Cu2MnTiO6 (P2/m) by r2SCAN+U -> calculated density 5.29 g/cc, E_compound − E_competing phases 56 meV/atom